## reactant complex of the gas-phase ligand exchange Rh(Me-amd)(CO)2 + SiH2Cl2 → RhCl(CO)2 + SiH2ClN(C(CH3)(NCH3))(CH3), singlet; Me-amd: N,N'-dimethylacetamidinate
ωB97M-V//ωB97X-D3(BJ) results
remark: not checked against measurements
enthalpy relative to the separated reactants at 298 K: -29.5 kJ/mol

## an intermediate of the gas-phase ligand exchange TaBr5 + TiCl4 → TaBr4Cl + TiBrCl3, singlet, with both the old and the new bonds
PBE0-D3(BJ)//ωB97X-D3(BJ) results
remark: not checked against measurements
enthalpy relative to the separated reactants at 298 K: -35.7 kJ/mol